Calculated properties

compound; symmetry; case; method; remark; total magnetization of the cell [Bohr magnetons]; largest atomic spin magnetic moment [Bohr magnetons]
WTeO6; R-3, no. 148; Nb replacing Te (Nb(Te)), 1 in every 4, with +1% equibiaxial strain parallel to (0001) in the ordered crystal's frame; DFT-PBE; doubtful: the moment doesn't fit the electron count, so bands are partly filled on this k-mesh; 0.843; 0.043